Calculated properties

According to HSE06 on r2SCAN geometries, an H atom (neighbours In at 1.72 Å (which has 4 O), Zn at 1.84 Å (5 O); nearest O at 2.50 and 2.63 Å; H at 2.21 Å) at an O vacancy holding two H (charge 0; as two H on metals; the missing O was bonded to 1 In and 2 Ga; nearest metals Ga at 2.0 Å, Ga at 2.0 Å, In at 2.4 Å, Zn at 2.9 Å and Zn at 3.0 Å) in amorphous InGaZnO4 (a-InGaZnO4) (remark: such values missed their lab check, which had only other elements; a learned potential made the glass) has an electric quadrupole coupling constant C_Q of the ²H nucleus of 0.087 MHz and a quadrupolar asymmetry parameter ηQ of 0.10.